Crystal	Symmetry	Case	Method	Remark	Result
bond cleavage in adsorbed SiClI2 yielding SiI2* + Cl* on the Mo/Si termination of tetragonal MoSi2(110)	-	-	harmonic transition-state theory on optB88-vdW//rev-vdW-DF2	the same calculation in rev-vdW-DF2 missed its lab check on barriers	log10 of the forward rate constant in s⁻¹ (200 °C) 7.2; log10 of the forward rate constant in s⁻¹ (300 °C) 8.1; log10 of the forward rate constant in s⁻¹ (400 °C) 8.7; log10 of the backward rate constant in s⁻¹ (300 °C, per site at unit coverages) 7.7
monoclinic HfO2	P21/c	Nb on Hf's site next to interstitial H, in its lowest form at each charge	HSE06	not checked against measurements	relaxation volume (charge +1, Fermi level at the valence band top) -1.0 Å³; relaxation volume (charge +1, Fermi level at the conduction band bottom) -0.9 Å³
GaSb	F-43m	recoiling Ga atom, bonded to 4 Sb, 144-atom cell at 0 K, kicked along [-1 -0.72 0.65], 11° from pointing at a bonded neighbour, on a line that passes 0.5 Å from the Sb atom 2.6 Å ahead, one trajectory after a recoil of 15.7 eV	PBEsol on r2SCAN geometries	not checked against measurements	energy stored in the relaxed damage 4.83 eV
amorphous In-Zn mixed oxide with a molar In-to-Zn ratio of 5:1	-	O atom (bonded to 4 In; 3.44 Å from the defect) at interstitial H (charge +1; as a hydroxyl; nearest metals Zn at 2.5 Å, In at 2.6 Å, In at 2.7 Å, In at 2.9 Å and In at 3.1 Å)	r²SCAN	not checked against measurements; a learned potential made the glass; without the cell's charged background, about 0.2 eV higher per unit of positive charge; with the core hole its sign may differ	initial-state O 1s binding-energy shift (relative to its element's mean in the defect-free film) 0.08 eV; initial-state O 1s binding-energy shift (relative to the same atom without the defect) -0.15 eV
Zn2SnO4 (P4122) with W on 12.5% of the Sn sites (1.5×10²¹ cm⁻³)	-	periodic array of neutral dopants, at the undoped r2SCAN lattice, no spin-orbit coupling	r²SCAN	not checked against measurements; dopant states pin the Fermi level, so the carrier count is an estimate	shift on doping of the lowest level into which the valence band edge splits (majority spin) -0.152 eV; spectral weight of the lowest level into which the valence band edge splits (majority spin) 21 %; shift on doping of the second-lowest level into which the valence band edge splits (majority spin) -0.006 eV; spectral weight of the second-lowest level into which the valence band edge splits (majority spin) 77 %
CH3O on Mo(321) with 9.0 preadsorbed CO per nm²	-	lateral cell area: 1.11 nm²	rev-vdW-DF2	the layer has a lower arrangement that the search missed; the search may have missed a lower arrangement of the layer	net Bader charge on the adsorbate -0.52 e; work function change on adsorption -0.47 eV; highest harmonic wavenumber of the adsorbate 3049 cm-1
amorphous In-Ga oxide (In:Ga = 1:5)	-	O atom (neighbours Ga at 1.89 Å (which has 5 O), Ga at 1.91 Å (4 O), In at 2.20 Å (5 O); 2.2 Å from the defect) at an O vacancy holding one H (charge +1; as H on metal; the missing O was bonded to 3 Ga; nearest metals Ga at 1.9 Å, Ga at 2.1 Å, Ga at 2.4 Å, Ga at 3.4 Å and Ga at 3.6 Å)	LAK ΔSCF on r2SCAN geometries	not checked against measurements; a learned potential made the glass; includes a lasting rearrangement of the glass; without the cell's charged background, about 0.2 eV higher per unit of positive charge	core-level O 1s binding-energy shift (relative to its element's mean in the defect-free film) 0.21 eV
amorphous In-Ga-Zn oxide (In:Ga:Zn = 2:3:1)	-	O atom (bonded to 2 In, 1 Ga and 1 Zn; 3.05 Å from the defect) at an O vacancy (charge 0; the missing O was bonded to 2 In and 1 Ga; nearest metals Ga at 1.5 Å, In at 2.4 Å, In at 2.5 Å, Zn at 2.9 Å and Ga at 2.9 Å)	LAK on r2SCAN geometries	such values missed their lab check; a learned potential made the glass	quadrupole coupling C_Q of ¹⁷O -1.95 MHz